Formula & System & Theory & Remark & ¹¹⁵In nuclear quadrupole coupling constant (C_Q) [MHz] \\
\hline
InGaZnO₄ in the amorphous phase & In atom (bonded to 6 O at 2.04 to 2.44 Å), pristine structure from quench run 7 & LAK on r2SCAN geometries & such values missed their lab check, which had only other elements; a learned potential made the glass & 200 \\